GGA-PBEsol gives the band of the Si-O stretch of OH bonded to Si (mixed with the motion of the slab's own bonds; 3 modes per cell) at the reacting site before the step O-HfBr3* + H2O → O-HfBr2(OH)* + HBr (earlier: HfBr4 binds at O-H and loses Br as HBr) on α-cristobalite SiO2(101) with a single-silanol density of 4.9 nm⁻² (in-plane cell area of 1.6 nm²) a mean length of the stretching bonds of 1.633 Å.